Simulation summary

## Cs2HOCl (P21/m)
HSE06+BSE results
binding energy of the lowest direct exciton: 1.191 eV
energy of the lowest bright exciton: 4.110 eV
refractive index at 589 nm with excitons: 1.734

## AuPd2V (No. 123)
DFT (r2SCAN) results
resistivity times mean free path, ρλ (in the basal plane): 6.294 10⁻¹⁶ Ω m²
resistivity times mean free path, ρλ (along c): 11.31 10⁻¹⁶ Ω m²

## Cd5MgS5Se (P3m1)
DFT-PBEsol results
remark: without LO-TO splitting
highest zone-center phonon frequency: 362 cm⁻¹

## Nb4AsP3 (No. 8)
DFT-PBEsol results
volume: 15.9 Å³ per atom

## β-MoB2 (R-3m)
HSE12s results
density of states within about 0.2 eV of the Fermi level: 0.256 states/eV per atom

## LuAlO3 (LuAP) (No. 11)
DFT (r2SCAN) results
remark: without LO-TO splitting
highest zone-center phonon frequency: 797 cm⁻¹

## PdNi2 (Fmmm)
PBEsol+DMFT results
largest lasting moment of a d shell in the paramagnet: 0.488 μB
largest instantaneous moment of a d shell: 1.051 μB
mass enhancement of the quasiparticles: 2.747

## AlZr3C2N2 (No. 156)
DFT-PBEsol results
density of states within about 0.2 eV of the Fermi level: 0.241 states/eV per atom
shear modulus (Hill average): 60.01 GPa
Young's modulus (Hill average): 162.8 GPa
elastic constant C11: 230.2 GPa
elastic constant C12: 196.7 GPa
elastic constant C13: 106.3 GPa

## V3WC4 (No. 38)
DFT (r2SCAN) results
formation energy: 0.05 eV per atom

## Sn3S2Se4 (No. 156)
rVV10 results
lattice constant a: 3.869 Å
lattice constant c: 17.95 Å
density: 5.253 g/cm³
mean distance to the nearest neighbour: 2.721 Å

## Ca4Se2BrCl3 (Cm)
PET-OMAD-S+D3(BJ) (machine-learned potential) results
lowest optical phonon at the zone centre (negative if imaginary): 72.79 cm⁻¹

## GaAlN2 (R3m), -0.5% uniaxial strain along [11-20]
PET-OMat-S (machine-learned potential) results
energy relative to the unstrained cell: 0.233 meV/atom
uniaxial stress, positive in tension: -1.424 GPa

## Ti2HfZn3N6 (No. 12)
hybrid DFT (HSE06) results
lowest optical phonon at the zone centre (negative if imaginary): -108.5 cm⁻¹

## OsLiF6 (No. 148)
RPA@r2SCAN results
formation energy: -2.12 eV per atom

## Rb2KIrBr6 (Fm-3m)
rev-vdW-DF2 results
volume: 34.0 Å³ per atom

## Sn2KCsO3 (No. 5)
PBEsol+D3 results
mean electron effective mass: 0.67 electron masses

## NiAsTe (No. 31)
HISS results
density of states within about 0.2 eV of the Fermi level: 0.397 states/eV per atom

## Ga4PN2Sb (No. 115)
PBEsol+D3(BJ) results
formation energy: -0.11 eV per atom

## Ga2In2PAs3 (No. 156)
DFT (r2SCAN) results
lattice constant a: 4.110 Å
lattice constant c: 13.63 Å
density: 5.203 g/cm³
mean distance to the nearest neighbour: 2.492 Å

## Al2InPdBa (No. 107)
rev-vdW-DF2 results
volume: 23.8 Å³ per atom

## Nb2Hf2CN2 (No. 44)
PBEsol+DMFT results
largest lasting moment of a d shell in the paramagnet: 0.133 μB
largest instantaneous moment of a d shell: 1.676 μB
mass enhancement of the quasiparticles: 1.070

## NiPdO2 (No. 166), ε_biax = -0.5% in the (0001) plane
hybrid DFT (HSE06) results
volume: 10.4 Å³ per atom

## SrZnTeO5 (C2/c)
EV93 results
hole mass (harmonic mean over directions): 2.001 m_e

## Cu4Zr2Se5S (Cm)
DFT (r2SCAN) results
remark: doubtful
hole mass (harmonic mean over directions): 0.834 m_e